DFT results

[hybrid DFT (HSE06)] rhombohedral LaAlO3 (R-3c), Cu on Al's site, net spin 1 μB at charge +1 and 2 μB at charge 0 (remark: from an extrapolated curve; such barriers missed their lab check, and real ones can be far lower): classical h⁺ capture barrier (CCD curve crossing, q_initial = 0) = 0.11 eV, nonradiative hole capture barrier in the Marcus approximation, charge state 0 before capture = 0.13 eV
[hybrid DFT (HSE06)] tetragonal O3PbTi (#99), substitutional Pd impurity at the Ti site (remark: less sure for a partly filled d or f shell; a charge may not be stable; the host's gap is unsure): (-3/-2) CTL above the VBM = 2.07 eV, (-3/-2) CTL below the CBM = 1.05 eV, (-4/-3) CTL above the VBM = 2.26 eV, (-4/-3) CTL below the CBM = 0.86 eV
[PBEsol ΔSCF on r2SCAN+rVV10 geometries] HfO2(-111) (monoclinic, hydroxylated, 2.3 terminal OH nm⁻² + 2.3 bridging OH nm⁻²), surface O atom (bonded to Hf, and to Si of the adsorbate; accepting an H bond from O; level with the adsorbate-free surface's top heavy atom) beside the adsorbed product of the step O-H* + SiH2(NEt2)2 → O-SiH2(NEt2)* + HNEt2, coverage 0.76 per nm² (remark: its lab check passed, but had no case like this; the product may have lower forms): O 1s BE (vs. E_vac of the adsorbate-free surface, one-point calibration to experiment) = 535.70 eV, oxygen 1s core-electron binding energy shift (ΔCEBE) from the same level in the substrate = 0.35 eV
[DFT (PBEsol)] zinc blende ZnO doped with 4.17% Mn on the cation sites, stress-free, one quasi-random Zn46Mn2O48 cell (remark: the same calculation in HSE06 missed its lab check): calculated VBM–CBM gap (counting any defect levels) = 0.0 eV
[harmonic transition-state theory on RPBE//rev-vdW-DF2] SiH3Cl* → SiH3* + Cl* step on a NiSi(111) slab with Ni/Si termination and 1.9 Me-amd per nm² already adsorbed, 1.54 nm² cell, Me-amd: N,N'-dimethylacetamidinate (remark: an adsorbed state may be short-lived; the saddle has no imaginary mode on a rigid slab; the layer rearranges into a higher form than its reference, and a lower one may exist; the search may have missed a lower arrangement of the layer; a lower path, on which other bonds change too, may exist; the barrier may be too low, as DFT didn't follow the whole path; getting through the layer probably has a higher barrier): base-10 logarithm of the forward reaction rate constant in s⁻¹ at 200 °C = 5.2, base-10 logarithm of the forward reaction rate constant in s⁻¹ at 300 °C = 6.2, base-10 logarithm of the forward reaction rate constant in s⁻¹ at 400 °C = 7.0
[DD-r2SCAN] rutile O2Ti (#136), substitutional F impurity at the O site, net spin 0 μB at charge +1 and 1 μB at charge 0 (remark: depends on the cell's size; such values missed their lab check): vertical electron photoionization energy of the defect in charge state 0 = 1.28 eV
[r2SCAN+rVV10] amorphous GeSe, reaction Ge-Ge + HCl → Ge-Cl + H-Ge of one molecule with one Ge-Ge bond, mean over 3 typical bonds (remark: barely checked against measurements; a learned potential made the glass; probably about 0.2 eV too low, to judge by coupled cluster on molecules; many such bonds gave no path; at some sites a higher saddle may lie on the way): energy of the transition state with respect to the separated reactants (free molecule and glass) = 1.71 eV, E_TS − E(lowest state of the molecule beside the bond) = 1.47 eV
[DFT (r2SCAN)] amorphous indium-gallium oxide (1:5 In:Ga), O atom (bonded to 3 Ga; 3.19 Å from the defect) at an O vacancy (charge +2; the missing O was bonded to 3 Ga; nearest metals Ga at 1.9 Å, Ga at 1.9 Å, Ga at 2.0 Å, Ga at 3.5 Å and Ga at 3.6 Å) (remark: not checked against measurements; a learned potential made the glass; without the cell's charged background, about 0.2 eV higher per unit of positive charge; with the core hole its sign may differ): initial-state O 1s binding energy relative to the average for oxygen in the defect-free film = 0.05 eV, change in the atom's initial-state O 1s binding energy on introducing the defect = 0.01 eV
[HSE06 on r2SCAN geometries] amorphous multicomponent oxide with In, Ga and Zn cations in a mole ratio of 1:4:1, O atom (bonded to 1 In and 2 Ga; 3.35 Å from the defect) at interstitial H (charge -1; as H on metal; nearest metals Ga at 1.6 Å, Zn at 2.7 Å, Ga at 3.1 Å, Ga at 3.2 Å and Zn at 3.3 Å) (remark: such values missed their lab check; a learned potential made the glass; usually not the lowest form at this charge): ¹⁷O QCC (C_Q) = 4.65 MHz
[RPBE//rev-vdW-DF2] surface step WF6* + H* → WF5* + HF* on Si-terminated tetragonal WSi2(112) with 7.2 H per nm² already adsorbed, 1.24 nm² cell (remark: the layer rearranges into a higher form than its reference, and a lower one may exist; only an estimate, as no saddle converged; the clean surface's value is doubtful; it binds differently on the clean surface): change in transition-state energy from the clean surface, with both energies relative to the gas = 0.94 eV
[HSE06 ΔSCF] SiO2 on polar-face Al0.25Ga0.75N, N atom (bonded to 1 Si at 1.74 Å, 1 Al at 2.00 Å and 2 Ga at 2.02 to 2.05 Å; bonded to the added Si; 1.3 Å into the Al0.25Ga0.75N from the interface at the metal face (0001) of Al0.25Ga0.75N) at a Ga dangling bond (backed by three N) with Si in place of the Ga (charge +2; 1.6 Å into the Al0.25Ga0.75N from the interface at the metal face (0001) of Al0.25Ga0.75N) in a stack (remark: atoms' shifts narrowly missed their lab check; one small model of the interface): N 1s core-level shift (CLS) from the mean binding energy inside the Al0.25Ga0.75N in the absence of the defect = 1.47 eV
[DFT (r2SCAN)] amorphous indium-zinc oxide (1:5 In:Zn), O atom (bonded to 4 Zn at 1.95 to 2.08 Å), defect-free, quenched sample 3 (remark: such values missed their lab check; a learned potential made the glass): ¹⁷O QCC (C_Q) = 2.57 MHz, η_Q = 0.51
[PBE0-D3(BJ)/SMD//B3LYP-D4 with no outer waters] aqueous conversion of [Ce(H2PO4)2(H2O)7]²⁺ (tricapped trigonal prismatic, singlet, ligand bound by 2 phosphoryl O, protonated at phosphoryl O ×4) to [Ce(H2PO4)(H3PO4)(OH)(H2O)5]²⁺ (dodecahedral, singlet, ligand bound by 2 phosphoryl O, protonated at phosphoryl O ×5), balanced by liquid water; ligand, in any protonation state: phosphate (remark: not checked against measurements): standard Gibbs energy difference (products − reactants) at 25 °C = -12.6 kJ mol⁻¹
[r2SCAN+rVV10] InGaZnO4 (amorphous, surface OH: 6.9 nm⁻²), loss peak (mostly the O-H stretch of hydrogen-bonded OH bonded to Ga and In) in the infrared difference spectrum (after less before, reacting groups only, field normal to the surface, 20 cm-1 line width) of the step O-AlCl2* + H2O → O-AlCl(OH)* + HCl (earlier: AlCl3 monomer binds at O-H and loses Cl as HCl), 1.2 nm² cell (remark: such values missed their lab check in r2SCAN+rVV10; one small patch, and a learned potential made the glass; noisy force constants; the product may have lower forms): harmonic frequency ω = 3340 cm^-1
[r2SCAN+rVV10] an adatom of Cl on free-standing monolayer WS2 (2H) under 4% biaxial tension (remark: such values missed their lab check): (0/+1) CTL above the VBM = -0.11 eV, (0/+1) CTL below the CBM = 1.13 eV, (+1/0) charge transition level relative to the vacuum level = -5.80 eV, (-1/0) CTL above the VBM = 0.81 eV, (-1/0) CTL below the CBM = 0.20 eV, (0/-1) charge transition level relative to the vacuum level = -4.88 eV
[optB88-vdW//rev-vdW-DF2] cleavage of SiH2I2* into SiHI2* + H* on a δ-Ni2Si(100) slab (cell axes b < a < c) terminated by Ni and pre-covered by 5.7 Cl per nm², 1.05 nm² cell (remark: not checked against measurements; an adsorbed state may be short-lived; it may split as it lands): reaction energy with each species adsorbed separately = -0.47 eV
[LAK on r2SCAN geometries] amorphous gallium-zinc oxide (1:2 Ga:Zn), Zn atom (bonded to 4 O; 3.82 Å from the defect) at an O vacancy (charge 0; the missing O was bonded to 2 Ga and 2 Zn; nearest metals Ga at 1.5 Å, Zn at 1.5 Å, Ga at 1.9 Å, Zn at 2.9 Å and Ga at 3.5 Å) (remark: such values missed their lab check; a learned potential made the glass): zinc-67 quadrupolar coupling C_Q = 15.0 MHz
[PBEsol on rescaled r2SCAN geometries] Mo (#229), O-O pair (interstitial O), 108-site supercell (remark: not checked against measurements; the interaction reaches far, so further shells and periodic images may matter; only an order of magnitude, with no vibrational entropy): log₁₀ K_pair at 100 °C (dilute-limit equilibrium ratio of pair concentration to the product of isolated-solute concentrations, all per host atom) = 12.2, log₁₀ K_pair at 400 °C (dilute-limit equilibrium ratio of pair concentration to the product of isolated-solute concentrations, all per host atom) = 6.8
[DD-PBE0 on HSE06 geometries] AlN, substitutional C impurity at the N site adjacent to a substitutional Ca impurity at the Al site, charge +1, spin 1/2, about Cs symmetry, nucleus: Ca with 3 N at 2.17 to 2.23 Å and 1 C at 2.31 Å, part of the defect, 2.23 Å from the atom with the most spin (remark: this charge is never the stable one; the sign means little, as η is near 1): eQV_zz/h for ⁴³Ca = 5.44 MHz
[HSE06-D3(BJ)//r2SCAN+rVV10] hydroxyl-covered α-Al2O3(0001) surface bearing 15.3 bridging OH groups nm⁻², reaction O-AlMeCl* + O3 → O-AlCl(OOOMe)* (oxidant's insertion; following O-H* + AlMe2Cl → O-AlMeCl* + CH4; the grafted Al is bonded to one O and two OH of the surface), 1.37 nm² cell (remark: not checked against measurements): energy change on going from the separated reactants to the product = -3.53 eV, E_rxn at the most stable site found (product vs. separated reactants) = -3.68 eV
[hybrid DFT (HSE06)] Hf0.5Zr0.5O2:K (Pca2₁, 6.25% cation-site substitution, 4.69% of O sites vacant for charge balance), stress-free, one quasi-random Hf15Zr15K2O61 cell, single domain, axis 1 the long one and 3 along the polarization as counted from fluorite (remark: not checked against measurements; a more distorted form of the stress-free polar phase is lower): second-order elastic constant C11 = 330 GPa, second-order elastic constant C22 = 334 GPa, second-order elastic constant C33 = 344 GPa, second-order elastic constant C23 = 114 GPa, second-order elastic constant C13 = 101 GPa, second-order elastic constant C12 = 124 GPa
[r2SCAN+rVV10] single Bi adatom at a close-packed step of Ag(100) (remark: this method missed its lab check on barriers): upper-terrace diffusion barrier (hopping) = 0.677 eV, diffusion barrier for hopping along the lower step edge = 0.314 eV, step-descent barrier by hopping, from the upper step edge = 1.090 eV, E_ES (hopping), descent saddle relative to terrace saddle = 0.395 eV, step-edge exchange barrier for downward transport, referenced to the adatom at the upper edge = 0.516 eV, Ehrlich-Schwoebel (ES) barrier, exchange mechanism, as descent saddle minus terrace saddle = -0.178 eV
[HSE06 ΔSCF] amorphous Al2O3 on amorphous InGaZnO4, Ga atom (bonded to 5 O at 1.81 to 2.21 Å; 3.7 Å from the defect's centre; 0.9 Å into the amorphous InGaZnO4 from the interface) at C on O's site with added H (charge +7; 4.6 Å into the amorphous InGaZnO4 from the interface) in a stack (remark: atoms' shifts narrowly missed their lab check; one small model of the interface; includes a wider rearrangement of the stack; an unsure alignment; atoms move off their sites): Ga 2p binding energy shift relative to the average inside the defect-free amorphous InGaZnO4 = 1.64 eV
[HSE06 ΔSCF on r2SCAN geometries] amorphous multicomponent oxide with In, Ga and Zn cations in a mole ratio of 4:2:3, O atom (neighbours Ga at 1.81 Å (which has 3 O), Ga at 1.84 Å (4 O), Zn at 1.98 Å (4 O); 2.88 Å from the defect) at an O vacancy holding one H (charge -1; as H on metal; the missing O was bonded to 2 In and 1 Ga; nearest metals In at 1.8 Å, In at 1.8 Å, Ga at 2.1 Å, In at 3.1 Å and Ga at 3.2 Å) (remark: not checked against measurements; a learned potential made the glass; it may ionize in a larger cell; metals trap two of the electrons, and in HSE06 such forms are almost never as stable as charge +1; without the cell's charged background, about 0.2 eV higher per unit of positive charge): core-electron binding energy shift ΔCEBE of O 1s from the O mean in the defect-free film = 0.38 eV
[ωB97M-V/C-PCM//B3LYP-D4] breaking of the Ge-Si bond in a cluster model of SiGe, Ge(SiH3)(OH)F-SiH3, on reaction with OH⁻ in the aqueous phase, 3 further explicit waters, etchant at 1 mol/L, associative path (remark: this method missed its lab check): reactant-complex free energy at 25 °C, referenced to the free reactants = -1.2 kJ mol⁻¹, G_rel of the Ge–O bond-forming, H-transfer transition state TS1 (25 °C, zero at separated reactants) = 4.4 kJ mol⁻¹, Gibbs free energy at 25 °C of adduct intermediate Int1 referenced to the infinitely separated reactants = -23.5 kJ mol⁻¹, Gibbs free energy of TS2 (Ge–Si bond cleavage) relative to the separated reactants at 25 °C = 61.9 kJ mol⁻¹, free energy of intermediate 2, with the bond cleaved and a new group on the centre, relative to the isolated reactants at 25 °C = 55.3 kJ mol⁻¹, Gibbs free energy of TS3 (H transfer) relative to the separated reactants at 25 °C = 63.3 kJ mol⁻¹
[r2SCAN on HSE06 geometries] beta-N4Si3, substitutional Pd impurity at the Si site, charge -1, spin 3/2, about Cs symmetry, nucleus: N with 3 Si at 1.72 to 1.73 Å, 4.49 Å from the atom with the most spin (remark: the ground state is unsure): quadrupolar coupling constant C_Q for nitrogen-14 = -2.16 MHz, spin-up minus spin-down electron count in the atom's Voronoi cell = 0.028 electrons
[rev-vdW-DF2] Q³ α-cristobalite SiO2(101) surface (4.9 SiOH nm⁻²), band of the O-H stretch of OH bonded to Hf (one mode per cell) at the reacting site after the step Hf-O-H* + Hf(NMe2)4 → Hf-O-Hf(NMe2)3* + HNMe2 (earlier: HfCl4 binds at O-H and loses Cl as HCl, then H2O replaces the grafted group's Cl with OH, releasing HCl (three times)), 1.6 nm² cell (remark: such values missed their lab check in r2SCAN+rVV10; the product may have lower forms): harmonic frequency ω = 3737 cm^-1
[DFT (r2SCAN)] RuTi (Pm-3m), Ni migration by the vacancy mechanism, on Ti's site, paired with a vacancy of Ti: Bader charge of Ni in the lowest-energy configuration = -0.02 e, μ(Ni) in the lowest-energy state = 1.14 μB, defect relaxation volume in the ground state = -9.9 Å^3, minimum Ni-Ru distance in the ground state = 2.64 angstrom, minimum Ni-Ti distance in the ground state = 2.95 angstrom
[TASK] V_N–H pair near the Si3N4/GaN heterointerface on the polar faces, 6.0 Å into the GaN from interface 2, the N face, (000-1), of GaN against Si3N4 (remark: one site in one model; shallow levels aren't counted; the passivant doesn't stay bonded at the defect): stable charge state at the VBM of GaN = 2 e, stable charge q at the GaN conduction-band edge Fermi level position = 0.00 e
[r2SCAN+rVV10 on rev-vdW-DF2 geometries] pristine (111) facet of Ir, ordered monolayer of the alcohol C10H5F17O (R-OH → RO* + ½ H2, R = 1H,1H,2H,2H-perfluorodecyl), 3.14 molecules per nm², 2 per cell (remark: not checked against measurements; a thicker slab probably binds a little more strongly): monolayer formation energy per molecule from the uncoated substrate and the vapor (negative values favorable) = -0.86 eV
[r2SCAN+rVV10//rev-vdW-DF2] O2_ad → 2 O_ad on Ru(0001) with a preadsorbed Cl layer of 5.9 atoms nm⁻², 1.02 nm² cell (remark: not checked against measurements): reaction energy with each species adsorbed separately = -3.58 eV
[DFT (PBEsol)] polar o-phase (Pca21) HfO2 containing uncompensated O vacancies at a site concentration of 3.12%, (111) film at +2% biaxial strain, Hf32O62 cell, uniform polarization reversal with the polar and spacer layers swapping roles (remark: the same calculation in r2SCAN+rVV10 missed its lab check; another path to the same state is lower; real films switch at far lower fields): theoretical intrinsic coercivity from the steepest slope of the polarization-reversal path, forward = 15.8 MV/cm, intrinsic coercive field from the maximum slope of the switching path, backward = 12.8 MV/cm